Simulation summary

Q: What does GAM give for KIrSe2 (P-3m1)?
A: The calculated min. direct gap is 1.167 eV.

Task: estimate the r²SCAN+D3(BJ) result for C3HBrTe3 (#14) (at 4 GPa).
Answer: calculated min. direct gap 1.041 eV